Simulation summary

r2SCAN+rVV10 predicts that the (11-20) surface plane of Co<sub>2</sub>NiSi<sub>3</sub> (P-3m1) (film thickness 7.8 Å) has a density of states within about 0.2 eV of the Fermi level of 0.628 states/eV per atom.
HISS predicts that a (110) film of LaPt (about 13 Å thick, with Sc for the outermost La) has a density of states within about 0.2 eV of the Fermi level of 0.456 states/eV per atom.
r2SCAN gives the (001) surface of Sc2Zr2N3 (C2/m) (5.4 Å film) a density of states within about 0.2 eV of the Fermi level of 0.788 states/eV per atom.
optB88-vdW gives the (101) surface plane of MgV<sub>2</sub>Rh<sub>3</sub> (P4/mmm) (film thickness 10.9 Å) a density of states within about 0.2 eV of the Fermi level of 0.911 states/eV per atom.
r2SCAN+rVV10 gives Mg<sub>4</sub>NbPd<sub>5</sub> (P4/mmm) a density of states within about 0.2 eV of the Fermi level of 0.392 states/eV per atom.
HSE06 predicts that the (100) surface plane of Y<sub>2</sub>IrNi (P2<sub>1</sub>/m) (film thickness 10.4 Å) has a density of states within about 0.2 eV of the Fermi level of 0.434 states/eV per atom.
r2SCAN predicts that the (11-20) surface of BaPdInGa (R3m) (6.7 Å film) (remark: doubtful) has a density of states within about 0.2 eV of the Fermi level of 0.687 states/eV per atom.
vdW-DF-cx gives the (010) surface of Ag2GaS3 (Cc) (17.9 Å film) a density of states within about 0.2 eV of the Fermi level of 0.647 states/eV per atom.
PBEsol gives the (100) surface of TaWO4 (Pmn21) (6.9 Å film) (remark: doubtful: the cell isn't fully relaxed) a density of states within about 0.2 eV of the Fermi level of 0.184 states/eV per atom.
LDA predicts that the (11-20) surface plane of SrRhAs (P6<sub>3</sub>/mmc) (film thickness 4.2 Å) has a density of states within about 0.2 eV of the Fermi level of 0.928 states/eV per atom.
r2SCAN predicts that the (10-10) surface of BaNiGa2 (R-3m) (7.2 Å film) has a density of states within about 0.2 eV of the Fermi level of 0.750 states/eV per atom.
HSE06 predicts that the (100) surface of beta-MoB (Cmcm) (4.7 Å film) has a density of states within about 0.2 eV of the Fermi level of 0.562 states/eV per atom.
r2SCAN+rVV10 predicts that the (10-10) surface plane of Ti<sub>3</sub>In<sub>3</sub>Al<sub>2</sub> (P-62m) (film thickness 6.4 Å) has a density of states within about 0.2 eV of the Fermi level of 0.831 states/eV per atom.
mBEEF predicts that the (110) surface plane of Ta<sub>3</sub>Au (P4/mmm) (film thickness 9.5 Å) (remark: doubtful) has a density of states within about 0.2 eV of the Fermi level of 0.846 states/eV per atom.
PBEsol predicts that the (100) surface plane of ZrZn<sub>2</sub>Sb (I-4m2) (film thickness 6.0 Å) has a density of states within about 0.2 eV of the Fermi level of 0.601 states/eV per atom.
HSE06 gives the (101) surface plane of ε-dititanium nitride (film thickness 5.1 Å) a density of states within about 0.2 eV of the Fermi level of 0.658 states/eV per atom.
LDA predicts that the (010) surface of TiNiCu2 (P21/m) (5.6 Å film) has a density of states within about 0.2 eV of the Fermi level of 0.873 states/eV per atom.
PBEsol gives the (100) surface of MnRh2Sb (I4/mmm) (8.2 Å film) a density of states within about 0.2 eV of the Fermi level of 0.689 states/eV per atom, a spin polarisation near the Fermi level of 28.70 % and a largest spin moment on one atom of 4.183 μB.
HSE12 gives the (0001) surface plane of Mg<sub>2</sub>Ga (P6<sub>3</sub>/mmc) (film thickness 21.6 Å) a density of states within about 0.2 eV of the Fermi level of 0.297 states/eV per atom.
HSE06 predicts that the (110) surface plane of La<sub>5</sub>P<sub>4</sub>S (I4/mmm) (film thickness 11.9 Å) has a density of states within about 0.2 eV of the Fermi level of 0.188 states/eV per atom.
r2SCAN gives the (110) surface of NbPd3Zn2 (P4/mmm) (4.0 Å film) a density of states within about 0.2 eV of the Fermi level of 0.752 states/eV per atom.
HSE06 predicts that the (11-20) surface of EuPdP (P63/mmc) (4.1 Å film) (remark: doubtful) has a density of states within about 0.2 eV of the Fermi level of 0.543 states/eV per atom.
r2SCAN predicts that the (100) surface plane of Co<sub>2</sub>Pt<sub>2</sub>Ni<sub>3</sub> (C2/m) (film thickness 12.0 Å) has a density of states within about 0.2 eV of the Fermi level of 0.909 states/eV per atom, a spin polarisation near the Fermi level of -66.79 % and a largest spin moment on one atom of 2.194 μB.
r2SCAN gives the (10-10) surface of Fe2Co2PtNi (P-3m1) (14.0 Å film) a density of states within about 0.2 eV of the Fermi level of 0.543 states/eV per atom, a spin polarisation near the Fermi level of -50.09 % and a largest spin moment on one atom of 3.176 μB.
r2SCAN+SOC predicts that the (001) surface plane of Pt<sub>2</sub>Pd<sub>5</sub> (C2/m) (film thickness 18.2 Å) has a density of states within about 0.2 eV of the Fermi level of 1.651 states/eV per atom.
r2SCAN predicts that the (110) surface plane of tantalum(II) oxide (Pm-3m) (film thickness 12.8 Å) has a density of states within about 0.2 eV of the Fermi level of 0.440 states/eV per atom.
LDA predicts that the (110) surface plane of MoCu (P4/mmm) (film thickness 5.4 Å) has a density of states within about 0.2 eV of the Fermi level of 1.441 states/eV per atom.
r2SCAN+D3(BJ) predicts that TiV<sub>5</sub> (Cmmm) has a density of states within about 0.2 eV of the Fermi level of 1.588 states/eV per atom.
PBEsol gives the (001) surface plane of HfPtPd<sub>2</sub> (Cmcm) (film thickness 4.6 Å) a density of states within about 0.2 eV of the Fermi level of 0.555 states/eV per atom.
r2SCAN+SOC gives the (0001) surface plane of TaIr<sub>3</sub> (R-3m) (film thickness 4.5 Å) a density of states within about 0.2 eV of the Fermi level of 1.129 states/eV per atom.
HSE03 gives the (110) surface plane of IrGe (Pnma) (film thickness 4.5 Å) a density of states within about 0.2 eV of the Fermi level of 0.629 states/eV per atom.
optPBE-vdW gives the (100) surface plane of LaNi<sub>9</sub>In<sub>2</sub> (P4/mbm) (film thickness 12.3 Å) a density of states within about 0.2 eV of the Fermi level of 1.245 states/eV per atom, a spin polarisation near the Fermi level of -40.92 % and a largest spin moment on one atom of 0.357 μB.